Compound	Symmetry	Case	Theory	Remark	Result
amorphous HfO₂ on an amorphous InGaZnO₄ substrate	-	O atom (bonded to 1 Si at 1.66 Å, 1 Ga at 1.89 Å and 1 Zn at 1.99 Å; bonded to the added Si; 4.6 Å into the amorphous InGaZnO4 from the interface) at Si on Ga's site with added H (charge +2; 2.6 Å into the amorphous InGaZnO4 from the interface) in a stack	HSE06 ΔSCF	atoms' shifts narrowly missed their lab check; one small model of the interface; includes a wider rearrangement of the stack	change in the same atom's O 1s binding energy on introducing the defect 1.84 eV
clean monoclinic ZrO₂(1̄11) surface	-	O atom (bonded to C, and to Zr of the surface; O-C 1.27 Å, O-surface Zr 2.22 Å) of intact adsorbed dicobalt hexacarbonyl tert-butylacetylene, adsorbed at an areal density of 0.75/nm²	HSE06 ΔSCF on r2SCAN+rVV10 geometries	its lab check passed, but had no case like this; at best metastable, as a reacted form is lower	BE(O 1s) relative to E_vac of the surface prior to adsorption (single-line experimental calibration) 536.21 eV; O 1s CLS relative to the substrate component 1.03 eV
InGaZnO₄ with an amorphous structure	-	O atom (neighbours Ga at 1.83 Å (which has 3 O), Ga at 1.92 Å (5 O), In at 2.17 Å (5 O); 2.92 Å from the defect) at an O vacancy holding one H (charge 0; as H on metal; the missing O was bonded to 1 Ga and 3 Zn; nearest metals Zn at 1.7 Å, Zn at 1.9 Å, Ga at 2.1 Å, Zn at 2.2 Å and In at 3.4 Å)	r2SCAN	not checked against measurements; a learned potential made the glass; it may ionize in a larger cell; this form is never the stable one in HSE06	¹⁷O a_iso -41.0 MHz; oxygen-17 principal hyperfine parameter A of smallest magnitude -34.8 MHz; ¹⁷O hyperfine principal value (intermediate in magnitude) -35.1 MHz; ¹⁷O hyperfine principal value (largest in magnitude) -53.1 MHz
Al₂O₃/4H-SiC(0001) stack	-	Al atom (bonded to 4 O at 1.80 to 1.98 Å and 1 Al at 2.71 Å; 1.5 Å from the defect's centre; 1.5 Å into the amorphous Al2O3 from the interface at the C face (000-1) of 4H-SiC) at an O vacancy (charge 0; 2.1 Å into the amorphous Al2O3 from the interface at the C face (000-1) of 4H-SiC) in a stack	r2SCAN ΔSCF on HSE06 geometries	atoms' shifts narrowly missed their lab check; one small model of the interface; the frozen core made Al's shifts 12% off in test molecules	Al 2p CLS vs. mean BE inside defect-free a-Al₂O₃ -1.34 eV
thermal ALD of RuAl on Al/Ru-terminated RuAl(110) from Ru(tmm)(CO)3, then Al(CH3)3	-	doses: 10 Pa for 2 s then 100 Pa for 10 s, with 5 s purges, tmm: trimethylenemethane	a mean-field microkinetic model on r2SCAN+rVV10//rev-vdW-DF2 (worse than guessing on published processes)	this model missed its lab check; the model has no sink for the precursor's carbon, so any that stays limits growth; the slab's lower magnetic state isn't used; no growth of RuAl, with solid C favoured; that may be false, as this functional puts deposition too far uphill	net Al loading per cycle at T = 100 °C 0.00 atoms/nm²; net Ru loading per cycle at T = 100 °C 0.00 atoms/nm²; net Al loading per cycle at T = 200 °C 0.00 atoms/nm²; net Ru loading per cycle at T = 200 °C 0.00 atoms/nm²; net Al loading per cycle at T = 300 °C 0.00 atoms/nm²; net Ru loading per cycle at T = 300 °C 0.00 atoms/nm²
4H-SiC	P63mc	interstitial Ir, 4H polytype, charge +2, spin 1/2, about Cs symmetry, nucleus: Ir with 6 C at 2.17 to 2.36 Å and 5 Si at 2.18 to 2.63 Å, part of the defect and with the most spin	DD-PBE0 on HSE06 geometries	transition-metal guests' couplings missed their lab check; this charge is never the stable one; sensitive to the k-mesh; the orbital term is left out, and may be large; the isotropic part lacks core polarization	anisotropic ¹⁹³Ir hyperfine constant b (A∥ = a + 2b) 14.9 MHz
amorphous In-Ga-Zn-O (In:Ga:Zn = 5:1:3)	-	Zn atom (bonded to 4 O and 1 H; to 4 O without the defect; 2.03 Å from the defect) at two interstitial H from a split H2 (charge 0; as one H on metal and a hydroxyl; the metals nearest to either H are Zn at 1.7 Å, Zn at 2.0 Å, In at 2.5 Å, In at 2.6 Å and In at 2.6 Å)	r2SCAN	such values missed their lab check; a learned potential made the glass	⁶⁷Zn quadrupolar coupling constant C_Q 14.6 MHz; electric field gradient asymmetry parameter 0.75
β-ZrF₄ (1̄11) facet	-	ligand transfer F* + Ga(CH3)3 → CH3* + GaF(CH3)2, which hands CH3 to a top Zr atom (originally bonded to 6 F), 1.80 nm² surface cell	RPBE//r2SCAN+rVV10	r2SCAN+rVV10 missed its lab check on barriers; a higher saddle may lie on the way; a lower path may exist; a more strongly bound state lies off this path	overall barrier height with desorption, max(E_j − E_i) for state j after state i 1.17 eV
amorphous In-Ga-Zn-O (In:Ga:Zn = 2:1:1)	-	Zn atom (bonded to 5 O; 2.20 Å from the defect) at an O vacancy (charge 0; the missing O was bonded to 2 In, 1 Ga and 1 Zn; nearest metals Ga at 2.2 Å, Zn at 2.2 Å, In at 2.3 Å, In at 2.6 Å and In at 3.0 Å)	r2SCAN	such values missed their lab check; a learned potential made the glass; includes a lasting rearrangement of the glass	⁶⁷Zn quadrupolar coupling constant C_Q 25.9 MHz; electric field gradient asymmetry parameter 0.22
gaseous Hf(iPr)(NMe2)3	-	name: tris(dimethylamido)(isopropyl)hafnium	binary-encounter-Bethe (BEB) theory on Hartree-Fock orbitals with an ωB97M-V threshold	not checked against measurements	total ionisation cross section σ_ion for 8 eV electrons 0.0585 Å²; total ionisation cross section σ_ion for 10 eV electrons 0.774 Å²; total ionisation cross section σ_ion for 12 eV electrons 2.05 Å²; total ionisation cross section σ_ion for 15 eV electrons 5.04 Å²; total ionisation cross section σ_ion for 20 eV electrons 12.5 Å²; total ionisation cross section σ_ion for 30 eV electrons 23.9 Å²
beta-Ga₂O₃	C2/m, monoclinic	C incorporated on the O sublattice, charge -1, spin 1/2, on the O site with 3 Ga at a mean 1.87 Å, about Cs symmetry, nucleus: O with 3 Ga at 1.84 to 1.96 Å, 2.99 Å from the atom with the most spin	r2SCAN on HSE06 geometries	-	¹⁷O quadrupole coupling constant 6.54 MHz; Voronoi spin population of the atom 0.032 electrons
alpha-quartz SiO₂	-	Mg incorporated on the Si sublattice next to S incorporated on the O sublattice, charge +1, spin 1/2, about C1 symmetry, nucleus: O with 2 Si at 1.61 to 1.64 Å, 3.01 Å from the atom with the most spin	r2SCAN on HSE06 geometries	this charge is never the stable one	¹⁷O quadrupole coupling constant -5.58 MHz; Voronoi spin population of the atom 0.016 electrons